transition-state theory on HSE06-D3(BJ)//r2SCAN+rVV10 gives the reaction Mo(CO)6 → Mo(CO)5* + CO at a full inhibitor layer of 1-octanethiol (bound by OctSH + OH* → C8H17S* + H2O; 4.5 per nm²) on amorphous Al2O3 surface with an OH density of 7.2 nm⁻² (1.11 nm² supercell, gas pressure 10 Pa) (remark: not checked against measurements; from a constrained structure, not a true saddle; one patch of a glass that a learned potential made; the slab has a lower form; with estimated vibrations) a log10 of the first-order rate constant for reaction of the adsorbed species, in s⁻¹, at 250 °C of -32.0.

transition-state theory on rev-vdW-DF2//r2SCAN+rVV10 predicts that the reaction [CH2O3S]H* + RuO4 → [CH2O3S]ORuO2(OH)* at a full inhibitor layer of methanesulfonic acid (bound by MeSO3H + OH* → CH3SO3* + H2O; 0.7 per nm²) on model SiOCH: methylated a-SiO2, 2.8 Si-CH3 nm⁻², 1.4 OH nm⁻² (1.45 nm² supercell, gas pressure 10 Pa) (remark: not checked against measurements; an unconfirmed saddle; one patch of a glass that a learned potential made; the slab may have a lower form; with estimated vibrations) has a log10 of the first-order rate constant for reaction of the adsorbed species, in s⁻¹, at 250 °C of -2.2.

transition-state theory on rev-vdW-DF2//r2SCAN+rVV10 predicts that the reaction [C11H19O2]* + Hf(NMe2)4 → NMe2* + [C11H19O2]Hf(NMe2)3* (Hf(NMe2)4 = tetrakis(dimethylamido)hafnium) at a full inhibitor layer of 2,2,6,6-tetramethyl-3,5-heptanedione (enol) (bound by Hthd → C11H19O2* + ½ H2; 1.9 per nm²) on bare Ru(0001) (1.57 nm² cell, gas at 10 Pa) (remark: not checked against measurements; from a constrained structure, not a true saddle; with estimated vibrations) has a log10 of the first-order rate constant for reaction of the adsorbed species, in s⁻¹, at 250 °C of -24.1.

transition-state theory on HSE06-D3(BJ)//r2SCAN+rVV10 gives the reaction O-[C4H12NSi]* + MoO2Cl2 → O-MoOCl2(O[C4H12NSi])* at a full inhibitor layer of bis(dimethylamino)dimethylsilane (bound by SiMe2(NMe2)2 + H* → SiC4H12N* + C2H7N; 2.0 per nm²) on OH- and NH-terminated β-Si3N4(0001) (6.0 OH/nm², 6.0 NH/nm²) (1.50 nm² supercell, gas pressure 10 Pa) (remark: not checked against measurements; from a constrained structure, not a true saddle; the slab has a lower form; with estimated vibrations) a log10 of the first-order rate constant for reaction of the adsorbed species, in s⁻¹, at 400 °C of -6.7.

transition-state theory on optB88-vdW//r2SCAN+rVV10 gives the reaction [C6H13S]* + MoCl5 → Cl* + [C6H13S]MoCl4 at a full inhibitor layer of hexanethiol (bound by HexSH → C6H13S* + ½ H2; 6.1 per nm²), less one molecule per cell, on bare W(110) slab (1.48 nm² supercell, gas pressure 10 Pa) (remark: not checked against measurements; each molecule is taken to wait as the bound ion; from a constrained structure, not a true saddle; the adsorbed precursor is ionized, so this holds only at about one per cell; the reference layer relaxed to a lower form; the top may be a constrained point on the way into the layer; with estimated vibrations) a log10 of the first-order rate constant for reaction of the adsorbed species, in s⁻¹, at 400 °C of 1.5.

transition-state theory on optB88-vdW//r2SCAN+rVV10 predicts that the reaction triazole → C2H3N3* (with its ring open; triazole = 1,2,4-triazole) on bare (100) face of TiN (1.16 nm² supercell, gas pressure 10 Pa) (remark: r2SCAN+rVV10 missed its lab check on sticking probabilities; with estimated vibrations) has a log10 of the first-order rate constant for reaction of the adsorbed species, in s⁻¹, at 250 °C of 2.6.

transition-state theory on optB88-vdW//r2SCAN+rVV10 predicts that the reaction O-[C3H9Si]* + MoO2Cl2 → O-MoOCl2(O[C3H9Si])* at a full inhibitor layer of (dimethylamino)trimethylsilane (bound by SiMe3(NMe2) + H* → SiC3H9* + C2H7N; 2.5 per nm²) on amorphous HfO2 surface with an OH density of 6.7 nm⁻² (1.19 nm² supercell, gas pressure 10 Pa) (remark: not checked against measurements; an unconfirmed saddle; one patch of a glass that a learned potential made; with estimated vibrations) has a log10 of the first-order rate constant for reaction of the adsorbed species, in s⁻¹, at 400 °C of 2.4.

transition-state theory on rev-vdW-DF2//r2SCAN+rVV10 gives the reaction Hthd → C11H19O2* + H* (by C-H scission; Hthd = 2,2,6,6-tetramethyl-3,5-heptanedione (enol)) on bare Cu(111) slab (1.48 nm² supercell, gas pressure 10 Pa) (remark: this method missed its lab check on sticking probabilities; with estimated vibrations) a log10 of the first-order rate constant for reaction of the adsorbed species, in s⁻¹, at 250 °C of 0.7.